{"compound": "HfNb2P", "space_group": "Cmcm", "system": "(010) surface, 9.8 Å film", "method": "HSE06", "calculated band gap [eV]": 0.00}
{"compound": "LiTiSi2O6", "space_group": "C2/c", "system": "(001) face, film thickness 5.0 Å", "method": "r2SCAN+D3(BJ)", "ionization energy [eV]": 5.87}
{"compound": "Pb2ZrSnO6", "space_group": "R3", "method": "LDA", "energy of formation [eV/atom]": -2.29}
{"compound": "Rb2LaNb2O7Cl", "space_group": "P4/mmm", "system": "N_O (6-fold site), 14.3% N substitution", "method": "LAK", "net spin moment of the cell [μB]": 1}
{"compound": "RhNiCuGa", "space_group": "F-43m", "system": "(110) surface, 10.2 Å film", "method": "EV93", "density of states within about 0.2 eV of the Fermi level [states/eV per atom]": 0.659}
{"compound": "TiTaC2", "space_group": "I41/amd", "system": "O substituting for C, 1 in 16", "method": "HSE06", "remark": "doubtful: it includes the strain energy of another functional's geometry", "substitution energy [eV]": -2.85}
{"compound": "HfNb2TiO8", "space_group": "Imm2", "system": "(100) surface, 10.1 Å film", "method": "HISS", "density of states within about 0.2 eV of the Fermi level [states/eV per atom]": 0.224}
{"compound": "Nb14MoIn", "space_group": "P4/mmm", "system": "neutral Nb vacancy (site 5 of 5), 32-atom cell, from the pure elements", "method": "r2SCAN", "defect formation energy [eV]": 2.83}